Calculated properties

Crystal; Symmetry; Case; Functional; Volume per atom [Å3/atom]
CuInBr4; C2/m, No. 12; external pressure of 1.5 GPa; PBE+D3(BJ); 25
Sn3SiO8; R-3, No. 148; (10-10) in-plane biaxial strain of +3%; PET-OMat-S (machine-learned potential); 11
W2GeSi3; Pm, No. 6; uniaxial strain ε = +1.5% along [001]; SevenNet-l3i5 (machine-learned potential); 14
Ni3GeSi2; Pmm2; +1% biaxial strain in the (001) plane; MACE-MPA-0 (machine-learned potential); 12
HgMg3S2Se2; P3m1, No. 156; (11-20) in-plane biaxial strain of -1%; r²SCAN; 25
Zr2HfTiO8; Immm, No. 71; -; MACE-MPA-0 (machine-learned potential); 13
GaAlP2; P3m1, No. 156; -; MACE-MPA-0 (machine-learned potential); 21
NbW3S8; P-6m2; at 0.5 GPa; GFN1-xTB (tight binding); 17